VHf₂Sr₃O₉ [C2/m, No. 12] | r2SCAN+U | stiffness matrix element C44: 108 GPa | stiffness matrix element C55: 113 GPa | stiffness matrix element C66: 93.7 GPa | stiffness matrix element C15: 22.6 GPa | stiffness matrix element C25: -14.7 GPa | stiffness matrix element C35: -1.4 GPa
ZnNi₉Zr₂ [P4/mmm, No. 123] | r2SCAN meta-GGA | incompressibility: 188 GPa